{"formula": "Sr2TiPbO6", "sg": "P4/mmm", "case": "under 5 GPa", "xc": "DFT-PBEsol", "average volume per atom [Å^3/atom]": 13.0}
{"formula": "PbMg5S3Se3", "sg": "Cm", "case": "under 4 GPa", "xc": "DFT-r2SCAN", "unit-cell parameter a [angstrom]": 14.70, "lattice parameter b [angstrom]": 4.073, "c [angstrom]": 9.879, "theoretical density [g/cc]": 3.772, "⟨d_NN⟩ [angstrom]": 2.452, "shortest center-to-vertex distance in the Se coordination polyhedron [angstrom]": 2.479}
{"formula": "PtFeCo3Ni3", "sg": "P4mm", "case": "-0.5% biaxial strain in the (001) plane", "xc": "DFT-PBE", "total magnetic moment per atom [μB per atom]": 1.25}
{"formula": "fluorite-type AuAl2", "case": "under 16 GPa", "xc": "rev-vdW-DF2", "near-Fermi-level density of states (DOS, window half-width ≈ 0.2 eV) [states/eV per atom]": 0.289, "average Fermi velocity [10⁵ m/s]": 10.92}
{"formula": "ordered Ge0.5Si2.5N4", "sg": "Pm", "case": "+2% uniaxial deformation along [010], cell otherwise fixed", "xc": "DFT-PBEsol", "m_h* (harmonic average over directions) [mₑ]": 1.035, "strain energy per atom [meV/atom]": 6.560, "uniaxial stress (tension positive) [GPa]": 9.701}
{"formula": "RuW2NbO8", "sg": "Cmmm", "xc": "MACE-MPA-0 (machine-learned potential)", "remark": "doubtful: it relaxed to a cell whose proportions differ from the given one's by over 8%", "bulk modulus K [GPa]": 178}
{"formula": "Nb3AlC2", "sg": "P63/mmc", "case": "under uniaxial strain of -0.5% in the [0001] direction", "xc": "MACE-MPA-0 (machine-learned potential)", "strain energy per atom [meV/atom]": 0.300, "uniaxial stress (tension positive) [GPa]": -1.392}
{"formula": "In3Al3N5P", "sg": "P3m1", "case": "under biaxial strain of +2.4% in the (0001) plane", "xc": "DFT-r2SCAN", "unit-cell parameter a [angstrom]": 3.462, "c [angstrom]": 16.88, "theoretical density [g/cc]": 4.990, "⟨d_NN⟩ [angstrom]": 2.017, "shortest center-to-vertex distance in the P coordination polyhedron [angstrom]": 2.418, "longest P–X distance (X = first-shell neighbor) [angstrom]": 2.556}
{"formula": "SrAu2O4", "sg": "I41/a", "xc": "DFT-r2SCAN", "conduction-band effective mass [mₑ]": 2.14}
{"formula": "HgZnI4", "case": "sheet", "xc": "DFT-PBE", "remark": "doubtful: it relaxed to a cell whose proportions differ from the given one's by over 8%", "E_vac − E_VBM [eV]": 6.32}
{"formula": "Zr4Mo5Fe3", "sg": "C2/m", "case": "under uniaxial strain of +1% in the [010] direction", "xc": "DFT-PBE", "total magnetic moment per atom [μB per atom]": 0.34}
{"formula": "Ni2AuIn3", "sg": "Cccm", "xc": "DFT-r2SCAN", "remark": "doubtful: it includes the strain energy of another functional's geometry", "E_form [eV per atom]": -0.19}